First-principles data

Q: What does PBEsol at r²SCAN's lattice give for a nearest-neighbor H_i–Mn_Ga pair in wurtzite GaN (charge state +1, Cs symmetry)?
A: The d(H–N) at the defect is 1.034 Å and the H···N distance from the defect H atom to the nearest acceptor it points toward is 2.525 Å.